Simulation summary

Ti3RuZn2 (101) in P4/mmm, 8.8 Å thin film / HISS / density of states within about 0.2 eV of the Fermi energy 0.374 states/eV per atom
LaNb2Al4 (100) in I4/mmm, 7.0 Å thin film / r2SCAN meta-GGA / density of states within about 0.2 eV of the Fermi energy 0.694 states/eV per atom
YAgAl4Ge2 in R-3m / DFT (PBEsol) / density of states within about 0.2 eV of the Fermi energy 0.208 states/eV per atom / shear modulus (VRH average) 45.43 GPa / isotropic Young's modulus in the Voigt–Reuss–Hill (VRH) scheme 115.5 GPa / elastic stiffness c11 150.1 GPa / elastic stiffness c12 60.81 GPa / elastic stiffness c13 47.52 GPa
TiTaAl (10-10) in P63/mmc, 3.9 Å thin film / HSE06 hybrid DFT / density of states within about 0.2 eV of the Fermi energy 0.748 states/eV per atom
ScTiSi (001) in P4/nmm, 7.2 Å thin film / r2SCAN meta-GGA / density of states within about 0.2 eV of the Fermi energy 0.708 states/eV per atom
CaZnSn (110) in F-43m, 7.0 Å thin film / DFT (PBEsol) (remark: doubtful) / density of states within about 0.2 eV of the Fermi energy 0.267 states/eV per atom
Mg5LaAg4 in P4/mmm / DFT (PBEsol) / density of states within about 0.2 eV of the Fermi energy 0.482 states/eV per atom / shear modulus (VRH average) 28.85 GPa / isotropic Young's modulus in the Voigt–Reuss–Hill (VRH) scheme 74.40 GPa / elastic stiffness c11 76.75 GPa / elastic stiffness c12 47.84 GPa / elastic stiffness c13 49.95 GPa
Ru3Ir (100) in Pmmn, 8.5 Å thin film / MS-B86bl / density of states within about 0.2 eV of the Fermi energy 1.041 states/eV per atom
tantalum diarsenide (TaAs2) in I4/mmm, (101) surface plane, 9.5 Å thin film / LDA (VWN) (remark: doubtful) / density of states within about 0.2 eV of the Fermi energy 0.466 states/eV per atom
ZrAg4 (001) in Immm, 21.8 Å thin film / HSE06 hybrid DFT / density of states within about 0.2 eV of the Fermi energy 0.384 states/eV per atom
AuGa in P63/mmc, (11-20) surface, 5.8 Å film / DFT (PBEsol) / density of states within about 0.2 eV of the Fermi energy 0.477 states/eV per atom
CuInSn (101) in P42/mmc, 7.3 Å thin film / HSE12 / density of states within about 0.2 eV of the Fermi energy 0.287 states/eV per atom
La4Ag3Cu in P4/mmm, (110) surface, 7.8 Å film / DFT-LDA / density of states within about 0.2 eV of the Fermi energy 1.210 states/eV per atom
Mg3Hf2TaN6 (100) in C2/m, 19.9 Å thin film / DFT (PBEsol) / density of states within about 0.2 eV of the Fermi energy 0.165 states/eV per atom
Pt5Zn4Ga in P4/mmm / MGGAC / density of states within about 0.2 eV of the Fermi energy 0.223 states/eV per atom
NbNi3 in P63/mmc, (0001) surface, 8.5 Å film / HSE06 hybrid DFT / density of states within about 0.2 eV of the Fermi energy 0.508 states/eV per atom
BaLa2Co in R3m, (11-20) surface, 6.1 Å film / HSE06 hybrid DFT / density of states within about 0.2 eV of the Fermi energy 0.901 states/eV per atom
BaMg2Au in R3m / r2SCAN meta-GGA / density of states within about 0.2 eV of the Fermi energy 0.609 states/eV per atom / mean Fermi velocity ⟨vF⟩ 5.093 10⁵ m/s
Hf4MoPd3 (110) in P4/mmm, 4.6 Å thin film / r2SCAN meta-GGA / density of states within about 0.2 eV of the Fermi energy 0.992 states/eV per atom
V4MoMn5 in P4/mmm, (110) surface, 8.1 Å film / DFT (PBEsol) / density of states within about 0.2 eV of the Fermi energy 0.998 states/eV per atom
MgPtIn (100) in I4mm, 12.1 Å thin film / DFT-LDA / density of states within about 0.2 eV of the Fermi energy 0.293 states/eV per atom
NbNiAs (100) in Pnma, 12.5 Å thin film / DFT (PBEsol) / density of states within about 0.2 eV of the Fermi energy 0.687 states/eV per atom
Ag4Zn5Al (110) in P4/mmm, 5.9 Å thin film / HISS (remark: doubtful) / density of states within about 0.2 eV of the Fermi energy 0.285 states/eV per atom
Ta4Ga2C (100) in Pbam, 7.2 Å thin film / HSE06 hybrid DFT / density of states within about 0.2 eV of the Fermi energy 0.436 states/eV per atom